{"formula": "D022 vanadium trialuminide", "sg": "I4/mmm", "case": "uniaxial strain ε = +4.5% along [110]", "xc": "DFT-PBEsol", "remark": "doubtful", "density of states N(E) averaged over approximately EF ± 0.2 eV [states/eV per atom]": 0.219}